According to PBEsol, Pd randomly substituted for Rh in metallic rhodium (Rh) [No. 225] (5.8 per 100 lattice sites) has a typical distance from Pd to the nearest Pd of 3.41 Å, a typical distance from Pd to the nearest Rh of 2.68 Å and a typical distance from Rh to the nearest Rh of 2.65 Å.